DFT results

Compound  Space group  Functional  Lowest Γ-point phonon frequency excluding acoustic modes (imaginary reported as negative) [cm⁻¹]
Au5Al  P-62m  DFT (PBEsol)  53.18